First-principles data

missing O atom with F added, near the boundary of amorphous HfO₂ on amorphous InGa₃Zn₂O₈, 1.4 Å into the a-InGa₃Zn₂O₈ from interface 1 by HSE06 hybrid DFT (remark: one site in one model; shallow levels aren't counted; includes a wider rearrangement of the stack) → thermodynamically stable charge state for all Fermi levels in the gap of amorphous InGa₃Zn₂O₈ 1 e
missing O atom near the interface of amorphous Al₂O₃ with amorphous InGa₃Zn₂O₈, within a-Al₂O₃, 0.7 Å beyond interface 1, first shell of 3 Al by HSE06 hybrid DFT (remark: one site in one model; shallow levels aren't counted; a lower structure may be missing) → thermodynamically stable charge state for all Fermi levels in the gap of amorphous InGa₃Zn₂O₈ 2 e